With DFT-r2SCAN, we obtain for the barium tin fluoride BaSn2F11 (space group Cmmm) a main component V_zz of the EFG tensor at Ba of 2.34 ×10²¹ V/m², an asymmetry parameter of the electric field gradient at Ba of 0.97, a magnitude of C_Q(Ba) of 13.4 MHz, a maximum barium nuclear quadrupole resonance (NQR) frequency of 7.66 MHz, a main component V_zz of the EFG tensor at Sn of 19.9 ×10²¹ V/m² and an asymmetry parameter of the electric field gradient at Sn of 0.04.
Calculations on Ni4Y3Ge2Si2 (space group Immm) with DFT-r2SCAN yield a main component V_zz of the EFG tensor at Ni of -2.75 ×10²¹ V/m², an asymmetry parameter of the electric field gradient at Ni of 0.38, a magnitude of C_Q(Ni) of 10.8 MHz, a maximum nickel nuclear quadrupole resonance (NQR) frequency of 5.50 MHz, a main component V_zz of the EFG tensor at Ge of 9.51 ×10²¹ V/m² and an asymmetry parameter of the electric field gradient at Ge of 0.94.
With DFT-r2SCAN, we obtain for the silver chromium rhodium sulfide Ag2Cr2RhS6 (space group C2/m) a main component V_zz of the EFG tensor at Ag of -20.8 ×10²¹ V/m², an asymmetry parameter of the electric field gradient at Ag of 0.01, a main component V_zz of the EFG tensor at Cr of -1.78 ×10²¹ V/m², an asymmetry parameter of the electric field gradient at Cr of 0.66, a magnitude of C_Q(Cr) of 6.44 MHz and a maximum chromium nuclear quadrupole resonance (NQR) frequency of 3.45 MHz.
Calculations on chromium tantalate (CrTaO4) (space group P2_1/c) with r2SCAN+U yield a main component V_zz of the EFG tensor at Cr of -0.84 ×10²¹ V/m², an asymmetry parameter of the electric field gradient at Cr of 0.87, a magnitude of C_Q(Cr) of 3.05 MHz, a maximum chromium nuclear quadrupole resonance (NQR) frequency of 1.71 MHz, a main component V_zz of the EFG tensor at Ta of -23.9 ×10²¹ V/m² and an asymmetry parameter of the electric field gradient at Ta of 0.05.